1. α-cristobalite SiO2(101) with 4.9 single silanols per nm², band of the O-C stretch of CH3 bonded to O (the 2nd highest in wavenumber of 3 such; one mode per cell) at the reacting site after the step O-H* + Hf(OMe)4 → O-Hf(OMe)3* + MeOH, 1.6 nm² cell: r²SCAN+rVV10 (remark: the product may have lower forms) share of the named motion in the band 76 %
2. β-Si3N4(10-10) (NH2: 4.5 nm⁻², NH: 4.5 nm⁻²), band of the wag of NH2 bonded to Si (mixed with the bend of NH bonded to Hf and Si; motion of the slab's own bonds; the lower in wavenumber of 2 such; one mode per cell) at the reacting site after the step N-H* + HfCl4 → N-HfCl3* + HCl, supercell cross-section 1.3 nm²: r²SCAN+rVV10 (remark: the product may have lower forms) share of the named motion in the band 55 %
3. hydroxylated monoclinic HfO2(-111), with 2.3 terminal OH and 2.3 bridging OH per nm², band of the rock of CH2 bonded to Al and C (mixed with the Al-C stretch of CH2 bonded to Al and C; the lower in wavenumber of 2 such; one mode per cell) at the reacting site after the step O-H* + AlEt3 → O-AlEt2* + C2H6, 1.3 nm² cell: r²SCAN+rVV10 (remark: the product may have lower forms) share of the named motion in the band 38 %